{"compound": "the gas-phase ligand exchange HfF4 + Si2H6 → HfHF3 + SiH3SiH2F", "method": "CCSD(T)//ωB97X-D3(BJ)", "remark": "not checked against measurements", "reaction enthalpy at 298 K [kJ/mol]": 98.9}
{"compound": "wurtzite zinc oxide", "space_group": "P63mc", "system": "nearest-neighbor Li_Zn–V_Zn pair, charge -2, spin 1/2, about C1 symmetry, nucleus: Zn with 4 O at 1.93 to 1.98 Å, 1.97 Å from the atom with the most spin", "method": "DFT-HSE06", "remark": "the isotropic part lacks core polarization", "isotropic ⁶⁷Zn hyperfine coupling a [MHz]": -20.3, "axial ⁶⁷Zn hyperfine coupling b (A∥ = a + 2b) [MHz]": 2.10}